We ran DFT-LDA on CsRbCaFI3 in Imm2 and found that its theoretical energy band gap is 3.45 eV.
We ran HSE06 hybrid DFT on LiPbIrH6 in #216 and found that its theoretical energy band gap is 2.78 eV.